Calculations on the removal of one surface atom as AlCl3(g) on Cl-adsorbed NiAl(110) (θ = 13.0 Cl/nm², initially adsorbate-free surface) (surface area of 0.92 nm² per cell) with rev-vdW-DF2//r2SCAN+rVV10 (remark: not checked against measurements; a rebuilt layer, which a real surface needn't reach; an upper bound; r2SCAN+rVV10's magnetism here may be an artefact) yield a removal energy (at the easiest site found, with any ligands taken from the surface) of 1.16 eV. With rev-vdW-DF2 with spin-orbit coupling, we obtain for a stack of α-In2Se3-type In2S3 (fourfold side down), α-In2Se3-type In2S3 (fourfold side up) and α-In2Se3-type In2S3 (fourfold side down) (bottom to top) in AbBcA BaCcB CaAbC stacking (stacking listed bottom to top, anions in uppercase) (remark: not checked against measurements) a valence band maximum relative to the vacuum above (at 0.41 of the way from Γ to K) of -7.060 eV, a share of the valence band maximum on layer 1 from the bottom of 51 %, a share of the valence band maximum on layer 2 from the bottom of 49 %, a share of the valence band maximum on layer 3 from the bottom of 0.00 %, a conduction band minimum relative to the vacuum above (at Γ) of -6.308 eV and a share of the conduction band minimum on layer 1 from the bottom of 14 %. Calculations on a Sb atom (in C6H19N3Sb; bonded to 3 N, and to O of the surface) of reacted Sb(NMe2)3 (turned into C6H19N3Sb (with H from the slab, on O)) on α-cristobalite SiO$_2$(101) with 4.9 Q³ silanols/nm² (adsorbate coverage of 0.61 per nm²) with r2SCAN ΔSCF on r2SCAN+rVV10 geometries (remark: not checked against measurements; other products may be lower; less sure, as electrons probably drifted into a level that the hole pulls down) yield a core-level Sb 3d5/2 binding-energy shift (relative to Sb bonded to 3 N in gaseous Sb(NMe2)3) of 0.56 eV and a final-state (screening) part of the Sb 3d5/2 shift (relative to Sb bonded to 3 N in gaseous Sb(NMe2)3) of -0.65 eV. Calculations on B_Si at the (211) twin boundary in C11b WSi$_2$ (one impurity atom per 0.85 nm²) with r²SCAN (remark: not checked against measurements) yield a Rice-Wang change in the work of separation per solute atom (negative if embrittling) (solute at its most stable site on either fracture surface) of 0.88 eV, a change in the work of separation per area (solute at its most stable site on either fracture surface) of 0.16 J/m² and a free-surface segregation energy from a substitutional site in bulk WSi2 (negative if bound) (solute at its most stable site on either fracture surface) of -0.27 eV. Calculations on Sc-doped, O-deficient Pca2_1 Hf$_{0.5}$Zr$_{0.5}$O$_2$ with Sc on 6.25% of cation sites and O vacancies on 1.56% (charge-compensating) plus 1.56% (uncompensated) of the O sites (zero stress, one Hf$_{15}$Zr$_{15}$Sc$_2$O$_{62}$ special quasirandom structure (SQS)) with r2SCAN+rVV10 (remark: not checked against measurements) yield a lattice constant a of 5.244 Å, a lattice constant b of 5.039 Å and a lattice constant c of 5.066 Å. Calculations on an isolated pair of neutral Cu and Pb atoms (lowest electronic state found, relative to the separate atoms) with scalar-relativistic LDA (remark: not checked against measurements) yield an interaction energy (0.35 Å apart) of 8307.1 eV, an interaction energy (0.4 Å apart) of 5696.5 eV, an interaction energy (0.45 Å apart) of 4030.6 eV, an interaction energy (0.5 Å apart) of 2895.9 eV, an interaction energy (0.6 Å apart) of 1526.1 eV and an interaction energy (0.7 Å apart) of 851.7 eV. Calculations on the reaction HBr* → Br* + H* on Si/Ti-terminated C54-TiSi2(131) (axes a < b < c) with optB88-vdW//rev-vdW-DF2 (remark: not checked against measurements) yield a reaction energy (each species adsorbed separately) of -2.17 eV. Calculations on a C atom (bonded to 2 H and C, and to Ir of the surface; one of 2 alike) of intact adsorbed C2H4 on bare Ir(111) surface (adsorbate coverage of 0.98 per nm²) with PBEsol ΔSCF on r2SCAN+rVV10 geometries yield a core-level C 1s binding energy (from the Fermi level, calibrated to one measured line) of 283.11 eV.